Computed values

Q: What does r2SCAN+rVV10 give for benzene adsorbed on α-cristobalite SiO2(101) with 4.9 single silanols per nm² (molecularly adsorbed at 0.61 per nm²)?
A: The net QTAIM charge of the adsorbate is 0.04 e and the VL shift upon adsorption is -0.19 eV.

Task: estimate the PBEsol (partly with r2SCAN force constants) + T-matrix and Boltzmann transport result for a vanadium-for-Ga substitution in indium gallium zinc oxide (R3m) (ordered approximant, +2 charged defect, excl. free-carrier scattering, directional avg.) (remark: the same calculation in r2SCAN missed its lab check on dopants that give free carriers; the defect's scattering is probably a little low; the real, disordered material conducts heat much less well).
Answer: κ_lat(300 K) at a defect concentration of 1×10¹⁷ cm⁻³ 23.2 W/m·K, k_L (300 K, defect conc. 1e18 cm⁻³) 23.2 W/m·K, lattice thermal conductivity at 300 K for a defect concentration of 1 × 10¹⁹ cm⁻³ 23.0 W/m·K, lattice thermal conductivity κ_L (300 K, 1e20 defects/cm³) 21.2 W/m·K and lattice thermal conductivity at 300 K for a defect concentration of 1 × 10²¹ cm⁻³ 14.6 W/m·K

Q: What does r2SCAN+rVV10 give for an unsupported 6-cation-layer (010) slab cleaved from ferroelectric o-ZrO2 (Pca21) (polar axis along c, 1 HCl adsorbed on each surface per 27 Å² cell) (remark: not checked against measurements)?
A: The mean metal–ligand bond distance ⟨d⟩ in metal layer 1 numbered from the surface and averaged over the two faces is 2.167 Å, the mean metal–ligand bond distance ⟨d⟩ in metal layer 2 numbered from the surface and averaged over the two faces is 2.149 Å and the mean metal–ligand bond distance ⟨d⟩ in metal layer 3 numbered from the surface and averaged over the two faces is 2.151 Å.

Q: What does r2SCAN+rVV10 give for the reaction Si-H + H2O → Si-OH + H2 of one molecule with one Si-H bond in H12Si108 model of a-Si:H with 10% H (at one 1.5 Å bond picked for a low product, with the attacked Si bonded to 1 H and 3 Si, and the leaving H to 1 Si) (remark: this method missed its lab check on reaction energies; a learned potential made the glass; some cells of the glass have a lower form)?
A: The E_products − E_reactants (free molecule and empty glass as reactants, byproduct removed to the gas phase) is -0.71 eV.

Q: What does r2SCAN-D4//ωB97X-D3(BJ) (ωB97X-V for some structures) give for the gas-phase addition of NH3 to MoOF4 to form Mo(NH2)(OH)F4 (remark: not checked against measurements)?
A: The enthalpy of the singlet transition state relative to the separated reactants at 298 K is 121.2 kJ mol⁻¹.

Q: What does harmonic transition-state theory on r2SCAN+rVV10//rev-vdW-DF2 give for the CH2CCCH* fragmentation step giving CH2CC* + CH* on an Rh(211) slab (remark: the same calculation in rev-vdW-DF2 missed its lab check on barriers; the slab's lower magnetic state isn't used)?
A: The base-10 logarithm of the forward reaction rate constant in s⁻¹ at 200 °C is 0.9, the base-10 logarithm of the forward reaction rate constant in s⁻¹ at 300 °C is 3.0, the base-10 logarithm of the forward reaction rate constant in s⁻¹ at 400 °C is 4.5 and the log10 of the reverse rate constant in s⁻¹ at 300 °C, per site at unit coverages is -3.3.

Q: What does LDA on r2SCAN+rVV10 geometries give for N-doped 180° (010) domain wall (N on the O site) in the polar orthorhombic Pca2_1 phase of HfO2 (tetragonal order parameter reversed, polar layers unshifted, local Pbca symmetry, defect charge -1, position (0.25, 0.75, 0.25) in the nonpolar reference cell, O site with CN = 3, one defect per 53 Å² of DW) (remark: not checked against measurements; uncorrected for its images' field, which can attract the wall)?
A: The trapping energy of the defect at the domain wall, positive if attractive is 0.043 eV and the abs(E_domain 1 − E_domain 2) of the defect is 0.000 eV.

Task: estimate the r2SCAN+rVV10 result for one Xe atom in a-Si4O5N2 (static geometry at the minimum-energy site of one simulation cell, centre 2.83 Å from the closest atom of the guest-free glass, closest contact Xe···O = 3.00 Å) (remark: a learned potential made the glass).
Answer: q_Bader(Xe) 0.05 e, max. atomic displ. (host atoms) 0.20 Å and ΔE_strain of the amorphous host 0.19 eV

Q: What does HSE06 at r2SCAN's lattice give for the O interstitial in beta-silicon nitride (C1-symmetric defect with net charge +1)?
A: The O–N bond length at the defect is 1.292 Å.

Task: estimate the r2SCAN ΔSCF on r2SCAN+rVV10 geometries result for an S atom (bonded to H and C, and to Ti of the surface) of intact adsorbed MeSH on pristine (001) facet of C54-type TiSi2 (coverage = 0.64/nm2) (remark: not checked against measurements; the thin slab distorts; the surface is metastable, as it has a lower form).
Answer: core-level S 2p3/2 binding-energy shift (relative to S bonded to H and C in gaseous MeSH, after adding the adsorbate-free surface's work function) -1.63 eV, initial-state part of the S 2p3/2 shift (relative to S bonded to H and C in gaseous MeSH, after adding the adsorbate-free surface's work function) 1.39 eV and final-state (screening) part of the S 2p3/2 shift (relative to S bonded to H and C in gaseous MeSH, after adding the adsorbate-free surface's work function) -3.02 eV

Task: estimate the rev-vdW-DF2 result for (benzene)(1,3-cyclohexadiene)ruthenium adsorbed on bare Ru(0001) (molecularly adsorbed at 0.99 per nm²) (remark: the same calculation in r2SCAN+rVV10 missed its lab check; partly dissociated, with a bond stretched by over 18%; at best metastable, as a reacted form is lower in r2SCAN+rVV10).
Answer: electronic adsorption energy ΔE_ads, exothermic negative -2.27 eV

Task: estimate the binary-encounter-Bethe (BEB) theory on Hartree-Fock orbitals with an ωB97M-V threshold result for gaseous Sb(NMe2)2 (name: bis(dimethylamido)antimony) (remark: not checked against measurements).
Answer: total electron-impact ionization cross section at 8 eV 0.383 Å², total electron-impact ionization cross section at 10 eV 1.03 Å², total electron-impact ionization cross section at 12 eV 2.02 Å², total electron-impact ionization cross section at 15 eV 3.89 Å², total electron-impact ionization cross section at 20 eV 8.08 Å² and total electron-impact ionization cross section at 30 eV 14.3 Å²